DFT results

DFT (r2SCAN) run on Sr3ZnAl3Ge2 [P-62m, #189] finished: electrons per atom (filled shells, Ge 4p) = 3.5, band centre from the Fermi level (filled shells, Ge 4p) = -2.05 eV